Calculated properties

With r2SCAN+rVV10, we obtain for GdErH2Br4 in P-6m2 a net moment μ_net not counting the erbium 4f electrons of 0.00 μB per formula unit.
With r2SCAN+rVV10, we obtain for GdErH2I4 in P-6m2 a net moment μ_net not counting the erbium 4f electrons of 0.00 μB per formula unit.